First-principles data

| Compound | Space group | Theory | Highest phonon frequency [cm-1] | Highest longitudinal phonon frequency at gamma [cm-1] | Mean phonon frequency [cm-1] | Debye temperature of the mean phonon frequency [K] | Widest phonon gap [cm-1] | Zero point energy [meV/atom] |
|---|---|---|---|---|---|---|---|---|
| BiNiB₃O₇ | Aem2 | r2SCAN+U | 1309 | 1295 | 562 | 1077 | 9 | 104.4 |